Calculated properties

## bare NiSi (010) substrate (Pnma axes, b < a, c), C atom (in C3H9Si; bonded to 3 H and Si; one of 3 alike) of reacted SiMe3(NHSiMe3) (split into C3H9Si (on Si) and C3H10NSi (on Si)), areal coverage of 0.44 per square nanometer
PBEsol ΔSCF on r2SCAN+rVV10 geometries results
remark: not checked against measurements; the thin slab distorts; the surface is metastable, as it has a lower form; other products may be lower
core-level C 1s binding-energy shift (relative to C bonded to 3 H and Si in gaseous SiMe3(NHSiMe3), after adding the adsorbate-free surface's work function): -0.95 eV

## amorphous multicomponent oxide with In, Ga and Zn cations in a mole ratio of 2:1:1, In atom (bonded to 6 O; 3.84 Å from the defect) at an O vacancy with one H 2.6 Å away (charge -1; as H on metal; the missing O was bonded to 3 In; the metals nearest to the vacant site are In at 1.7 Å, In at 1.8 Å, In at 2.3 Å, In at 3.1 Å and Ga at 3.4 Å)
r2SCAN results
remark: such values missed their lab check, which had only other elements; a learned potential made the glass; it may ionize in a larger cell; metals trap two of the electrons, and in HSE06 such forms are almost never as stable as charge +1
C_Q(¹¹⁵In): 119 MHz
quadrupole asymmetry parameter η: 0.87

## amorphous multicomponent oxide with In, Ga and Zn cations in a mole ratio of 2:1:2, O atom (bonded to 1 In and 3 Zn; 3.51 Å from the defect) at interstitial H (charge -1; as a hydroxyl; nearest metals Zn at 2.4 Å, Zn at 2.5 Å, In at 2.7 Å, In at 2.9 Å and In at 3.0 Å)
r2SCAN results
remark: not checked against measurements; a learned potential made the glass; it may ionize in a larger cell; metals trap two of the electrons, and in HSE06 such forms are almost never as stable as charge +1; includes a lasting rearrangement of the glass; without the cell's charged background, about 0.2 eV higher per unit of positive charge; with the core hole its sign may differ
initial-state chemical shift of the O 1s binding energy from its mean in the defect-free film: -0.44 eV
defect-induced initial-state shift in the O 1s binding energy of the same atom: -0.26 eV

## amorphous multicomponent oxide with In, Ga and Zn cations in a mole ratio of 1:4:1, O atom (bonded to 1 In and 3 Ga; 3.35 Å from the defect) at an O vacancy (charge 0; the missing O was bonded to 1 In and 2 Ga; nearest metals Ga at 1.8 Å, In at 1.8 Å, Ga at 2.6 Å, Ga at 3.3 Å and Ga at 3.3 Å)
r2SCAN results
remark: not checked against measurements; a learned potential made the glass; with the core hole its sign may differ
initial-state chemical shift of the O 1s binding energy from its mean in the defect-free film: 0.42 eV
defect-induced initial-state shift in the O 1s binding energy of the same atom: -0.08 eV

## gas-phase dissociative ionization e⁻ + SiCl2(OSiMe3) → SiCl(OSiMe3) + Cl⁺ + 2 e⁻
CCSD(T)//ωB97X-D3(BJ) results
remark: not checked against measurements
thermodynamic threshold energy at 0 K: 15.63 eV

## amorphous multicomponent oxide with In, Ga and Zn cations in a mole ratio of 1:3:6, Ga atom (neighbours O at 1.83, 1.84 and 1.90 Å; H at 1.61 Å; nearest metal Zn at 2.99 Å; 1.61 Å from the defect) at an O vacancy holding one H (charge +1; as H on metal; the missing O was bonded to 2 Ga and 2 Zn; nearest metals Zn at 1.8 Å, Ga at 1.9 Å, Ga at 2.4 Å, Zn at 2.4 Å and Ga at 3.5 Å)
r2SCAN results
remark: not checked against measurements; a learned potential made the glass; without the cell's charged background, about 0.2 eV higher per unit of positive charge; with the core hole its sign may differ
initial-state chemical shift of the Ga 1s binding energy from its mean in the defect-free film: 0.72 eV
defect-induced initial-state shift in the Ga 1s binding energy of the same atom: 0.21 eV

## zinc-blende GaAs (F-43m), interstitial Co, charge +1, spin 1, about Td symmetry
DD-PBE0 on HSE06 geometries results
net unpaired spin on all arsenic atoms combined: 0.11 electrons
net unpaired spin on all cobalt atoms combined: 1.78 electrons
net unpaired spin on all gallium atoms combined: 0.11 electrons

## beta-Si3N4 (P63/m), Ti on Si's site next to interstitial H, net spin 1 μB at charge 0 and 0 μB at charge -1, in a metastable form at charge 0
HISS results
remark: a lower electronic state was found; one vibration describes it poorly; such barriers missed their lab check, and real ones can be far lower
classical activation energy for electron capture at charge 0, from the CC diagram: 0.01 eV
activation barrier for capture of an electron at charge 0, Marcus model: 0.03 eV
hole capture barrier E_b (classical, CCD, initial charge state q = -1): 0.10 eV
Marcus barrier for valence-band hole capture by the -1 charge state: 0.01 eV

## amorphous HfO2 on an amorphous Al2O3 substrate, O atom (bonded to 3 Al at 1.77 to 1.81 Å; 2.0 Å from the defect's centre; 3.0 Å into the amorphous Al2O3 from the interface) at an O vacancy (charge +2; 4.2 Å into the amorphous Al2O3 from the interface) in a stack
r2SCAN ΔSCF on HSE06 geometries results
remark: atoms' shifts narrowly missed their lab check; one small model of the interface; includes a wider rearrangement of the stack
oxygen 1s binding energy minus its average over the interior of the amorphous Al2O3 lacking the defect: 1.56 eV

## Si dangling bond (three O back bonds) near the SiO2/Si(001) interface (model 2), 2.6 Å into the amorphous SiO2 from interface 1, total charge 0, reaction: Si-F + H2O → Si-OH + HF
r2SCAN + transition-state theory with a kT/h prefactor results
remark: one path at one site in one model; not checked against measurements
log10 of the forward rate constant (s⁻¹) from the ZPE-corrected barrier at 125 °C: -5.0
log10 of the forward rate constant (s⁻¹) from the ZPE-corrected barrier at 400 °C: 2.6
zero-point-corrected log10 of the reverse reaction rate in s⁻¹ at 125 °C: 4.0
zero-point-corrected log10 of the reverse reaction rate in s⁻¹ at 400 °C: 7.8

## bilayer of GaSe-type GaInS2 (S-Ga-In-S from the bottom) on GaSe sliding from AbbA BccB to AbbA CaaC stacking, stacking sequence read from the bottom up, capital letters denote anions, lattice-matched by strain
r2SCAN+rVV10 results
remark: not checked against measurements
interlayer binding energy (in AbbA BccB stacking): 14.97 meV/Å²
sliding barrier (out of AbbA BccB stacking): 15.44 meV per unit cell
sliding barrier per area (out of AbbA BccB stacking): 1.281 meV/Å²
sliding barrier (out of AbbA CaaC stacking): 14.72 meV per unit cell

## normal Si–N bond at the polar-face nitrided SiO2/4H-SiC interfaces, 1.2 Å into the 4H-SiC from interface 2, the C face, (000-1), of 4H-SiC against nitrided SiO2, total charge 0, reaction: among the atoms of Si-N + H2O, a step that breaks O-H and forms N-H and Si-O
RPBE + transition-state theory with a kT/h prefactor results
remark: one path at one site in one model; a more direct path may be much lower; not checked against measurements
log10 of the forward rate constant (s⁻¹) from the ZPE-corrected barrier at 125 °C: 10.0
log10 of the forward rate constant (s⁻¹) from the ZPE-corrected barrier at 400 °C: 11.4